Calculated properties

[r2SCAN+rVV10] free-standing (110) slab of tetragonal (P42/nmc) ZrO₂ with 6 cation layers, 3 adsorbed H₂O per face per 26 Å² surface unit cell, indices based on a 3.6 × 3.6 × 5.2 Å unit cell (remark: not checked against measurements; the bare film is only metastable; some molecules are loosely bound and turn easily; sensitive to the arrangement of H): ionization potential change ΔI compared with the bare slab (bulk valence band top to vacuum level, both faces averaged) = -1.91 eV
[one-shot HSE06 on r2SCAN+rVV10 orbitals and geometries] unsupported (011) nanosheet comprising 8 cationic layers of orthorhombic Pca21-HfO₂, c as the polar axis, uptake of 1 NH₃ per surface in a 37 Å² cell (remark: not checked against measurements; the bare film is only metastable; it may have no barrier to the lower form; sensitive to the arrangement of H; only metastable): ionization potential change ΔI compared with the bare slab (bulk valence band top to vacuum level, both faces averaged) = 0.31 eV
[r2SCAN+rVV10] free-standing (101) slab of tetragonal (P42/nmc) Hf₀.₅Zr₀.₅O₂ with 5 cation layers, 3 NH₃ adsorbed on each side of the slab per 45 Å² cell, Hf and Zr on alternating planes, indexed to a 3.6 × 3.6 × 5.2 Å bulk cell (remark: not checked against measurements; the bare film is only metastable; it may have no barrier to the lower form; sensitive to the arrangement of H; only metastable): ionization potential change ΔI compared with the bare slab (bulk valence band top to vacuum level, both faces averaged) = -2.46 eV